With HSE, we obtain for the tungsten silicide WSi [P213, cubic] (lattice fixed to that of CrSi) a wavenumber of the lowest-lying optical phonon at the Brillouin zone centre (negative if imaginary) of 129.3 cm⁻¹. Calculations on the lead cadmium telluride Pb3CdTe4 [Pmmm, orthorhombic] with GGA-PBEsol yield a wavenumber of the lowest-lying optical phonon at the Brillouin zone centre (negative if imaginary) of -31.00 cm⁻¹. Calculations on Rb2NaP [P63/mmc] (-1.5% biaxial strain in the (0001) plane) with HSE yield a wavenumber of the lowest-lying optical phonon at the Brillouin zone centre (negative if imaginary) of 44.51 cm⁻¹. With r²SCAN+D3(BJ)-ATM, we obtain for Rb2TlNO4 [Imm2, orthorhombic] a wavenumber of the lowest-lying optical phonon at the Brillouin zone centre (negative if imaginary) of 24.69 cm⁻¹, a mean electronic dielectric constant ε_∞ of 3.450 and a zero-frequency electronic refractive index (directional average) of 1.857.